Calculated properties

At the DD-r2SCAN level, Sn on Si's site next to a vacancy of Si in 3C-SiC (F-43m) (in the lowest form on its migration path) (remark: not checked against measurements) shows a lowest principal value of the elastic dipole (positive if it expands the crystal) (charge +1, Fermi level at the valence band top) of -17.9 eV, a middle principal value of the elastic dipole (positive if it expands the crystal) (charge +1, Fermi level at the valence band top) of -6.3 eV and a highest principal value of the elastic dipole (positive if it expands the crystal) (charge +1, Fermi level at the valence band top) of 15.7 eV. According to DD-PBE0 on HSE06 geometries, the La_Zr-La_Zr associate in ordered Hf0.5Zr0.5O2 (Pc, no. 7) (polar orthorhombic phase, Hf and Zr in alternate (001) planes, charge -1, spin 1/2, about C1 symmetry, nucleus: La with 8 O at 2.30 to 2.85 Å, part of the defect, 2.3 Å from the atom with the most spin) (remark: this charge is never the stable one) has a net spin on the atom (in its Voronoi cell) of 0.033 electrons. At the rev-vdW-DF2//r2SCAN+rVV10 level, the reaction 1/2 O2(g) → O(surface) on O-covered InP(110) at a coverage of 12.2 O atoms/nm², starting from the clean surface (1.47 nm² cell) (remark: r2SCAN+rVV10 missed its lab check on metals; a rebuilt layer, which a real surface needn't reach) shows a mean reaction energy (from zero up to this coverage) of -2.97 eV and a mean reaction energy (from 8.2 per nm² up to this coverage) of -2.92 eV. According to HSE06, Mn on Ga's site next to a vacancy of N in wurtzite GaN (P63mc) (charge 0, spin 5/2, about Cs symmetry, nucleus: Ga with 4 N at 1.94 to 1.97 Å, 5.13 Å from the atom with the most spin) (remark: the isotropic part lacks core polarization) has a principal ⁶⁹Ga hyperfine value (smallest in size) of 3.83 MHz, a principal ⁶⁹Ga hyperfine value (middle in size) of 3.84 MHz and a principal ⁶⁹Ga hyperfine value (largest in size) of 5.41 MHz. According to G0W0@ωB97X-D3(BJ)//ωB97X-D3(BJ), gaseous ZnCl(OiPr) (name: chloro(isopropoxo)zinc) (remark: not checked against measurements) has a binding energy of occupied level 2 (counted from the highest, with levels of like energy grouped) of 10.6 eV, a binding energy of occupied level 3 (counted from the highest, with levels of like energy grouped) of 11.8 eV, a binding energy of occupied level 4 (counted from the highest, with levels of like energy grouped) of 13.0 eV, a binding energy of occupied level 5 (counted from the highest, with levels of like energy grouped) of 13.0 eV, a binding energy of occupied level 6 (counted from the highest, with levels of like energy grouped) of 13.2 eV and a binding energy of occupied level 7 (counted from the highest, with levels of like energy grouped) of 13.8 eV. According to r2SCAN, F2Sr (Fm-3m, no. 225) (fluorite-type structure, in shear on (111) along [11-2], other stresses relaxed) has a strain normal to the plane (at 1.4% shear strain) of 0.0 %, a strain normal to the plane (at 3.5% shear strain) of 0.0 %, a strain normal to the plane (at 7% shear strain) of 0.1 %, a strain normal to the plane (at 10.5% shear strain) of 0.2 %, a strain normal to the plane (at 14% shear strain) of 0.4 % and a strain normal to the plane (at 17.5% shear strain) of 0.5 %. At the r2SCAN+rVV10//rev-vdW-DF2 level, CH3O adsorbed on Ru(10-15) precovered with 0.6 cymene per nm² (1.69 nm² cell, cymene: p-cymene) (remark: the same calculation in rev-vdW-DF2 missed its lab check on clean surfaces; the search may have missed a lower arrangement of the layer; the clean surface's cell may differ in width) shows a change in adsorption energy from the clean surface (positive if weaker) of -0.03 eV. According to PBEsol on r2SCAN geometries, interstitial B (1.2 Å outside the electrode's outer plane; nearest its centre are B at 0.0 Å, O at 1.4 Å and Mo at 2.2 Å) in a stack of Mo(110)/a-Al2O3/Mo(110) MIM structure with 6.2 added oxygen atoms per nm² (remark: atoms' shifts narrowly missed their lab check; one small model of the interface; the stack has a lower, rebuilt form; includes a wider rearrangement of the stack; atoms move off their sites) has an initial-state O 1s binding-energy shift caused by the defect (one atom 1.4 Å from the defect's centre) of -0.39 eV, an initial-state Mo 3d binding-energy shift caused by the defect (one atom 2.2 Å from the defect's centre) of -0.67 eV, an initial-state Mo 3d binding-energy shift caused by the defect (mean over 2 atoms 2.3 Å from the defect's centre) of -0.34 eV, an initial-state Mo 3d binding-energy shift caused by the defect (one atom 2.6 Å from the defect's centre) of 0.13 eV, an initial-state Al 2p binding-energy shift caused by the defect (one atom 2.7 Å from the defect's centre) of -0.54 eV and an initial-state O 1s binding-energy shift caused by the defect (mean over 2 atoms 2.9 Å from the defect's centre) of -0.10 eV. At the ωB97M-V//ωB97X-D3(BJ) level, the product complex of the gas-phase ligand exchange PtH2(MeCp)(CH3) + AlH3 → PtH3(MeCp) + AlH2(CH3) (singlet) (remark: not checked against measurements) shows an enthalpy at 298 K relative to the separated reactants of -123.5 kJ/mol. At the PBEsol ΔSCF on HSE06 geometries level, an O atom (bonded to 1 W at 1.78 Å and 1 Zn at 2.15 Å with an angle of 102°; bonded to the added W; 6.3 Å into the amorphous In3GaZn2O8 from the other interface) at W on In's site with added H (charge +3; spin moment 1 μB; 7.0 Å into the amorphous In3GaZn2O8 from the interface) in a stack of amorphous Al2O3 film on amorphous In3GaZn2O8 (remark: atoms' shifts narrowly missed their lab check; one small model of the interface; the mean of any spin-split line; includes a wider rearrangement of the stack) shows a core-level O 1s binding-energy shift (relative to the same atom without the defect) of 1.71 eV. At the HSE06 on r2SCAN geometries level, an In atom (bonded to 4 O; 3.16 Å from the defect) at two interstitial H from a split H2 (charge 0; as one H on metal and a hydroxyl; the metals nearest to either H are In at 1.8 Å, Zn at 2.3 Å, Zn at 2.4 Å, In at 2.8 Å and In at 2.8 Å) in amorphous In-Zn oxide (In:Zn = 5:1) (remark: such values missed their lab check, which had only other elements; a learned potential made the glass) shows a quadrupole coupling C_Q of ¹¹⁵In of 315 MHz. According to PBE0-D3(BJ)/SMD//B3LYP-D4 with 12 explicit outer waters, the acid ionization [SnCl2(H2O)](aq) ⇌ H⁺(aq) + [SnCl2(OH)]⁻(aq) (remark: the same calculation in ωB97M-V/SMD missed its lab check; the method's mean absolute error on like measurements is 2.2 log units) has a pKa at 25 °C of 3.7. According to PBEsol, the band of the bend of OH bonded to Hf (one mode per cell) at the reacting site before the step O-H* + MoO2Cl2 → O-MoO2Cl* + HCl on a-HfO2 terminated by OH at an areal density of 6.7 nm⁻² (1.2 nm² cell) (remark: not checked against measurements; one small patch, and a learned potential made the glass) has an infrared intensity (per cell, field normal to the surface) of 8.5 km/mol. According to HISS, C_Al in wurtzite AlN (net spin 0 μB at charge -1 and 1 μB at charge -2, in a metastable form at charge -1) (remark: it has rearranged away from the named sites; one charge is never the lowest (negative U); other motions may carry the capture; one vibration describes it poorly; from an extrapolated curve; such barriers missed their lab check, and real ones can be far lower) has a Marcus capture barrier (hole capture at charge -2) of 1.00 eV. At the LAK on r2SCAN geometries level, an O atom (bonded to 1 In and 2 Ga; 3.93 Å from the defect) at interstitial H (charge +1; as a hydroxyl; nearest metals Ga at 2.3 Å, Zn at 2.4 Å, Zn at 2.4 Å, Ga at 2.7 Å and Ga at 3.0 Å) in In-Ga-Zn oxide (amorphous, 1:4:1 metal atomic ratio) (remark: such values missed their lab check; a learned potential made the glass) shows a quadrupole coupling C_Q of ¹⁷O of 4.49 MHz. According to HISS, interstitial O in a non-crystalline In-Ga-Zn mixed oxide (In:Ga:Zn = 2:1:3 by moles of metal) (mean over sites) (remark: a learned potential made the glass; not checked against measurements; it may sooner change its charge at most sites; a lower hop is often missed) has a lowest single-hop barrier (charge 0, the O-O bond passes to another pair of O) of 1.88 eV. According to HSE06, the Bi_Ge-S_Ge associate in diamond-cubic Ge (Fd-3m, no. 227) (in its lowest form at each charge) has a change in formation energy at a hydrostatic volume change of -1.5% (charge -1, Fermi level at the valence band top) of 99 meV, a change in formation energy at a hydrostatic volume change of +1.5% (charge -1, Fermi level at the valence band top) of -104 meV, a change in formation energy at -2% biaxial strain in the (001) plane in the most favourable orientation (charge -1, Fermi level at the valence band top) of -164 meV, a change in formation energy at +2% biaxial strain in the (001) plane in the most favourable orientation (charge -1, Fermi level at the valence band top) of -498 meV and a change in formation energy at -1% strain under uniaxial stress along [110] in the most favourable orientation (charge -1, Fermi level at the valence band top) of -99 meV. At the PBEsol ΔSCF on r2SCAN geometries level, the N_O-V_Y associate in cubic O3Y2 (charge +2, on the Y site with 6 O at 2.25 to 2.33 Å, atom: Y with 5 O at 2.17 to 2.28 Å, 2.4 Å from the defect) (remark: such values missed their lab check, which had only other elements) shows a core-level Y 3d binding-energy shift (relative to the same site in the perfect crystal) of 0.73 eV and a core-level Y 3d binding-energy shift (relative to the mean over Y's sites in the perfect crystal) of 0.71 eV. According to r2SCAN on r2SCAN+rVV10 geometries, a surface Pd atom (bonded to H and 9 Pd, and to Si of the adsorbate; 0.1 Å above the adsorbate-free surface's top heavy atom; one of 6 alike) beside reacted trisilylamine (split into H6NSi3 (on Pd) and 3 × H (on Pd)) on clean (111) surface of palladium (coverage 0.95 per nm²) (remark: other products may be lower) has a Bader charge of Pd (ground state) of -0.31 e, a Bader charge of Pd (with the core hole, counting its charge) of -0.03 e and a range of the initial-state Pd 3d5/2 shifts over the like atoms (highest less lowest) of 0.14 eV. According to PBE0-D3(BJ)//ωB97X-D3(BJ), the gas-phase ligand exchange Cu(dmap)2 + AlH(CH3)2 → CuH(dmap) + Al(dmap)(CH3)2 (dmap: 1-dimethylamino-2-propoxide) (remark: not checked against measurements) has a reaction enthalpy at 298 K of -88.6 kJ/mol. According to DD-PBE0 on HSE06 geometries, the Li_Ga-N_O associate in beta-Ga2O3 (charge +1, spin 1, on the Ga site with 4 O at a mean 1.84 Å and the O site with 3 Ga at a mean 1.91 Å, about C1 symmetry, nucleus: Ga with 5 O at 1.92 to 2.04 Å and 1 N at 2.20 Å, 2.2 Å from the atom with the most spin) (remark: the sign means little, as η is near 1) has a quadrupole coupling eQVzz/h of ⁶⁹Ga of 17.2 MHz. According to HSE06, an N dangling bond backed by two Si, with the N replaced by Se, near the interface of Si3N4 on polar Al0.25Ga0.75N (3.3 Å into the amorphous Si3N4 from interface 1, the metal face, (0001), of Al0.25Ga0.75N against Si3N4) (remark: one site in one model; this method missed its lab check) has an isotropic Se-77 hyperfine coupling of the atom with the most spin (charge state -1) of 0.4 MHz. According to r2SCAN ΔSCF on r2SCAN+rVV10 geometries, an O atom (in C4H10AlO4; bonded to O and Al) of the adsorbed product of the step O-AlMe(OiPr)* + O3 → O-Al(OiPr)(OOOMe)* (earlier: AlMe2(OiPr) monomer binds at O-H and loses Me as CH4) on hydroxylated α-Al2O3(0001), with 15.3 bridging OH per nm² (coverage 0.73 per nm²) (remark: not checked against measurements; the product may have lower forms) has a core-level O 1s binding-energy shift (relative to O bonded to O in gaseous O3) of -5.46 eV, an initial-state part of the O 1s shift (relative to O bonded to O in gaseous O3) of -3.66 eV and a final-state (screening) part of the O 1s shift (relative to O bonded to O in gaseous O3) of -1.80 eV. At the r2SCAN level, (Ca, Sn) co-doped layered hexagonal AlN with 8.33% Ca and 8.33% Sn on the cation sites, layers held flat (stress-free, one quasi-random Al40Ca4Sn4N48 cell) (remark: not checked against measurements) shows an energy relative to the wurtzite phase of 251.7 meV per formula unit.